Calculated properties

r²SCAN predicts that an O atom (bonded to 1 In and 3 Zn; 3.35 Å from the defect) at an O vacancy (charge +2; the missing O was bonded to 2 In and 1 Ga; nearest metals In at 2.2 Å, Ga at 2.5 Å, Zn at 3.2 Å, Zn at 3.3 Å and In at 3.3 Å) in a-InGaZnO (In:Ga:Zn = 5:1:6) (remark: not checked against measurements; a learned potential made the glass; includes a lasting rearrangement of the glass; without the cell's charged background, about 0.2 eV higher per unit of positive charge; with the core hole its sign may differ) has an initial-state chemical shift of the O 1s binding energy from its mean in the defect-free film of 0.26 eV and an initial-state O 1s core-level shift (CLS) from the same atom's binding energy in the pristine structure of 0.10 eV.
r²SCAN gives an O atom (bonded to 2 In and 1 Ga; 3.86 Å from the defect) at interstitial H (charge -1; as a hydroxyl; nearest metals Zn at 2.3 Å, In at 2.5 Å, In at 2.6 Å, In at 2.7 Å and In at 2.9 Å) in InGaZnO4 quenched into the amorphous state at 270 K ps⁻¹ (remark: not checked against measurements; a learned potential made the glass; metals trap two of the electrons, and in HSE06 such forms are almost never as stable as charge +1; without the cell's charged background, about 0.2 eV higher per unit of positive charge; with the core hole its sign may differ) an initial-state chemical shift of the O 1s binding energy from its mean in the defect-free film of -0.27 eV and an initial-state O 1s core-level shift (CLS) from the same atom's binding energy in the pristine structure of -0.51 eV.
r²SCAN predicts that an O atom (bonded to 1 In and 2 Ga; to 2 Ga without the defect; 2.44 Å from the defect) at interstitial H (charge -1; as H on metal; nearest metals Ga at 1.8 Å, In at 1.9 Å, In at 2.7 Å, Ga at 2.9 Å and Ga at 3.4 Å) in amorphous In-Ga oxide (In:Ga = 1:2) (remark: not checked against measurements; a learned potential made the glass; usually not the lowest form at this charge; without the cell's charged background, about 0.2 eV higher per unit of positive charge; with the core hole its sign may differ) has an initial-state chemical shift of the O 1s binding energy from its mean in the defect-free film of -0.60 eV and an initial-state O 1s core-level shift (CLS) from the same atom's binding energy in the pristine structure of -0.30 eV.
r²SCAN gives an O atom (bonded to 2 Ga and 1 Zn; 3.89 Å from the defect) at an O vacancy holding one H (charge -1; as H on metal; the missing O was bonded to 3 Ga; nearest metals Ga at 1.4 Å, Ga at 1.6 Å, Ga at 2.2 Å, Ga at 3.4 Å and Zn at 3.4 Å) in Ga-Zn-O in the amorphous phase (Ga:Zn at. ratio 2:1) (remark: not checked against measurements; a learned potential made the glass; metals trap two of the electrons, and in HSE06 such forms are almost never as stable as charge +1; without the cell's charged background, about 0.2 eV higher per unit of positive charge; with the core hole its sign may differ) an initial-state chemical shift of the O 1s binding energy from its mean in the defect-free film of 0.01 eV and an initial-state O 1s core-level shift (CLS) from the same atom's binding energy in the pristine structure of -0.11 eV.
r²SCAN predicts that interstitial H (charge +1) in amorphous In-Ga-Zn oxide (In:Ga:Zn = 5:1:3) (remark: not checked against measurements; a learned potential made the glass; without the cell's charged background, about 0.2 eV higher per unit of positive charge; with the core hole its sign may differ; some sites aren't minima in HSE06; some sites include a lasting rearrangement of the glass) has a site-averaged initial-state chemical shift of the O 1s binding energy (mean for O up to 4 Å from the defect, OH groups excluded, relative to their own defect-free values, 16 defect sites) of 0.08 eV, a ΔBE(O 1s) (initial state, with defect minus without for the same atoms, mean over non-OH O at r ≤ 4 Å from the defect, min over 16 sites) of -0.13 eV and an initial-state O 1s core-electron binding energy shift (ΔCEBE) from the same atoms in the defect-free host, averaged over non-hydroxyl O within 4 Å of the defect, maximum of 16 sites sampled of 0.16 eV.
r²SCAN gives an O atom (bonded to 2 In and 2 Zn; 3.60 Å from the defect) at an O vacancy (charge +2; the missing O was bonded to 4 In; nearest metals In at 2.0 Å, In at 2.3 Å, In at 2.4 Å, In at 2.4 Å and Ga at 3.3 Å) in a-InGaZnO (In:Ga:Zn = 3:1:2) (remark: not checked against measurements; a learned potential made the glass; includes a lasting rearrangement of the glass; without the cell's charged background, about 0.2 eV higher per unit of positive charge; with the core hole its sign may differ) an initial-state chemical shift of the O 1s binding energy from its mean in the defect-free film of 0.12 eV and an initial-state O 1s core-level shift (CLS) from the same atom's binding energy in the pristine structure of -0.09 eV.
r²SCAN predicts that an O atom (bonded to 1 In, 1 Ga and 1 Zn; 3.59 Å from the defect) at an O vacancy holding two H (charge +2; as one H on metal and a hydroxyl; the missing O was bonded to 4 In; nearest metals In at 2.0 Å, In at 2.3 Å, In at 2.4 Å, In at 2.7 Å and In at 3.6 Å) in a-InGaZnO (In:Ga:Zn = 2:1:1) (remark: not checked against measurements; a learned potential made the glass; without the cell's charged background, about 0.2 eV higher per unit of positive charge; with the core hole its sign may differ) has an initial-state chemical shift of the O 1s binding energy from its mean in the defect-free film of -0.32 eV and an initial-state O 1s core-level shift (CLS) from the same atom's binding energy in the pristine structure of 0.25 eV.
r²SCAN gives an O atom (bonded to 3 Zn; to 4 Zn without the defect; 3.31 Å from the defect) at interstitial H (charge -1; as a hydroxyl; nearest metals Zn at 2.4 Å, Zn at 2.4 Å, Zn at 2.6 Å, Zn at 2.6 Å and Zn at 2.7 Å) in Ga-Zn-O in the amorphous phase (Ga:Zn at. ratio 1:5) (remark: not checked against measurements; a learned potential made the glass; metals trap two of the electrons, and in HSE06 such forms are almost never as stable as charge +1; includes a lasting rearrangement of the glass; without the cell's charged background, about 0.2 eV higher per unit of positive charge; with the core hole its sign may differ) an initial-state chemical shift of the O 1s binding energy from its mean in the defect-free film of -0.69 eV and an initial-state O 1s core-level shift (CLS) from the same atom's binding energy in the pristine structure of -1.09 eV.
r²SCAN gives an O atom (neighbours In at 2.08 Å (which has 6 O), In at 2.12 Å (5 O), In at 2.17 Å (5 O)) in amorphous In-Ga-Zn oxide (In:Ga:Zn = 10:1:1) (defect-free, quenched sample 4) (remark: not checked against measurements; a learned potential made the glass) an initial-state chemical shift of the O 1s binding energy from its mean in the defect-free film of -0.46 eV.
r²SCAN predicts that an O atom (bonded to 3 In and 1 Ga; 3.12 Å from the defect) at interstitial H (charge +1; as a hydroxyl; nearest metals In at 2.7 Å, In at 2.8 Å, In at 2.9 Å, In at 2.9 Å and In at 3.0 Å) in a-InGaZnO (In:Ga:Zn = 2:3:1) (remark: not checked against measurements; a learned potential made the glass; without the cell's charged background, about 0.2 eV higher per unit of positive charge; with the core hole its sign may differ) has an initial-state chemical shift of the O 1s binding energy from its mean in the defect-free film of 0.57 eV and an initial-state O 1s core-level shift (CLS) from the same atom's binding energy in the pristine structure of 0.26 eV.
r²SCAN predicts that an O atom (bonded to 1 In and 2 Ga; 3.97 Å from the defect) at an O vacancy holding two H (charge +2; as one H on metal and a hydroxyl; the missing O was bonded to 1 Ga and 3 Zn; nearest metals Ga at 1.7 Å, Zn at 2.1 Å, Zn at 2.2 Å, Zn at 2.7 Å and Ga at 3.0 Å) in a-InGaZnO (In:Ga:Zn = 1:3:2) (remark: not checked against measurements; a learned potential made the glass; includes a lasting rearrangement of the glass; without the cell's charged background, about 0.2 eV higher per unit of positive charge; with the core hole its sign may differ) has an initial-state chemical shift of the O 1s binding energy from its mean in the defect-free film of 0.02 eV and an initial-state O 1s core-level shift (CLS) from the same atom's binding energy in the pristine structure of 0.01 eV.
r²SCAN predicts that an O atom (bonded to 4 In; 2.74 Å from the defect) at interstitial H (charge -1; as a hydroxyl; nearest metals In at 2.6 Å, In at 2.6 Å, In at 3.2 Å, Ga at 3.2 Å and In at 3.3 Å) in In-Ga-O in the amorphous phase (In:Ga at. ratio 3:1) (remark: not checked against measurements; a learned potential made the glass; it may ionize in a larger cell; metals trap two of the electrons, and in HSE06 such forms are almost never as stable as charge +1; without the cell's charged background, about 0.2 eV higher per unit of positive charge; with the core hole its sign may differ) has an initial-state chemical shift of the O 1s binding energy from its mean in the defect-free film of -0.26 eV and an initial-state O 1s core-level shift (CLS) from the same atom's binding energy in the pristine structure of -0.20 eV.
r²SCAN gives an O atom (bonded to 4 In; 2.76 Å from the defect) at an O vacancy (charge +2; the missing O was bonded to 3 In; nearest metals In at 1.9 Å, In at 2.3 Å, In at 2.4 Å, In at 3.1 Å and Ga at 3.2 Å) in In-Ga-O in the amorphous phase (In:Ga at. ratio 1:1) (remark: not checked against measurements; a learned potential made the glass; without the cell's charged background, about 0.2 eV higher per unit of positive charge; with the core hole its sign may differ) an initial-state chemical shift of the O 1s binding energy from its mean in the defect-free film of 0.48 eV and an initial-state O 1s core-level shift (CLS) from the same atom's binding energy in the pristine structure of 0.42 eV.
r²SCAN predicts that an O atom (bonded to 3 In and 1 Zn; 2.79 Å from the defect) at an O vacancy holding two H (charge 0; as two H on metals; the missing O was bonded to 3 In; nearest metals In at 2.0 Å, In at 2.1 Å, In at 2.3 Å, In at 2.8 Å and In at 3.3 Å) in amorphous In-Zn oxide (In:Zn = 5:1) (remark: not checked against measurements; a learned potential made the glass; with the core hole its sign may differ) has an initial-state chemical shift of the O 1s binding energy from its mean in the defect-free film of 0.16 eV and an initial-state O 1s core-level shift (CLS) from the same atom's binding energy in the pristine structure of -0.03 eV.
r²SCAN predicts that an O atom (bonded to 2 Ga and 1 Zn; 3.30 Å from the defect) at interstitial H (charge +1; as a hydroxyl; nearest metals In at 2.5 Å, Zn at 2.5 Å, Zn at 2.5 Å, Ga at 2.9 Å and In at 3.2 Å) in amorphous In-Ga-Zn oxide (In:Ga:Zn = 1:1:2) (remark: not checked against measurements; a learned potential made the glass; without the cell's charged background, about 0.2 eV higher per unit of positive charge; with the core hole its sign may differ) has an initial-state chemical shift of the O 1s binding energy from its mean in the defect-free film of 0.45 eV and an initial-state O 1s core-level shift (CLS) from the same atom's binding energy in the pristine structure of 0.04 eV.
r²SCAN predicts that an O atom (bonded to 1 Ga and 2 Zn; 1.92 Å from the defect) at interstitial H (charge -1; as a hydroxyl; nearest metals Zn at 2.4 Å, Zn at 2.5 Å, Ga at 2.8 Å, Ga at 2.9 Å and Zn at 2.9 Å) in a-InGaZnO (In:Ga:Zn = 1:3:6) (remark: not checked against measurements; a learned potential made the glass; it may ionize in a larger cell; metals trap two of the electrons, and in HSE06 such forms are almost never as stable as charge +1; without the cell's charged background, about 0.2 eV higher per unit of positive charge; with the core hole its sign may differ) has an initial-state chemical shift of the O 1s binding energy from its mean in the defect-free film of 0.29 eV and an initial-state O 1s core-level shift (CLS) from the same atom's binding energy in the pristine structure of 0.40 eV.
r²SCAN predicts that an O atom (bonded to 4 Zn; 3.90 Å from the defect) at interstitial H (charge +1; as a hydroxyl; nearest metals Ga at 2.4 Å, Zn at 2.5 Å, Zn at 2.5 Å, Zn at 2.6 Å and Zn at 2.8 Å) in amorphous Ga-Zn oxide (Ga:Zn = 1:2) (remark: not checked against measurements; a learned potential made the glass; includes a lasting rearrangement of the glass; without the cell's charged background, about 0.2 eV higher per unit of positive charge; with the core hole its sign may differ) has an initial-state chemical shift of the O 1s binding energy from its mean in the defect-free film of 0.13 eV and an initial-state O 1s core-level shift (CLS) from the same atom's binding energy in the pristine structure of 0.04 eV.
r²SCAN predicts that an O atom (bonded to 2 In and 1 Ga; 3.19 Å from the defect) at an O vacancy (charge 0; the missing O was bonded to 1 In and 2 Ga; nearest metals In at 1.6 Å, Ga at 1.7 Å, Ga at 2.1 Å, Ga at 3.5 Å and Ga at 3.7 Å) in a-InGaZnO (In:Ga:Zn = 1:2:1) (remark: not checked against measurements; a learned potential made the glass; with the core hole its sign may differ) has an initial-state chemical shift of the O 1s binding energy from its mean in the defect-free film of -0.32 eV and an initial-state O 1s core-level shift (CLS) from the same atom's binding energy in the pristine structure of -0.20 eV.
r²SCAN predicts that an O atom (bonded to 2 In and 2 Zn; 3.69 Å from the defect) at interstitial H (charge -1; as a hydroxyl; nearest metals Zn at 2.2 Å, Zn at 2.3 Å, In at 2.5 Å, Zn at 2.7 Å and Zn at 2.9 Å) in amorphous In-Ga-Zn oxide (In:Ga:Zn = 1:1:4) (remark: not checked against measurements; a learned potential made the glass; metals trap two of the electrons, and in HSE06 such forms are almost never as stable as charge +1; includes a lasting rearrangement of the glass; without the cell's charged background, about 0.2 eV higher per unit of positive charge; with the core hole its sign may differ) has an initial-state chemical shift of the O 1s binding energy from its mean in the defect-free film of -0.15 eV and an initial-state O 1s core-level shift (CLS) from the same atom's binding energy in the pristine structure of -0.26 eV.